| Compound | Symmetry | Theory | Result |
|---|---|---|---|
| orthorhombic AgCdLa₄Mg₆ | Fmm2 | DFT-PBEsol | N(E) within ~0.4 eV of EF 0.824 states/eV per atom; Voigt–Reuss–Hill shear modulus 21.96 GPa; Hill Young's modulus EH 55.72 GPa; ν_VRH 0.269; isotropic aggregate VP 3.776 km s⁻¹; shear sound speed (polycrystalline) 2.124 km s⁻¹ |
| tetragonal CuW₂Ta₂ | I4/mmm | DFT-r2SCAN | N(E) within ~0.4 eV of EF 0.613 states/eV per atom; Γ-point frequency of the computational cell's topmost phonon branch 209.5 1/cm |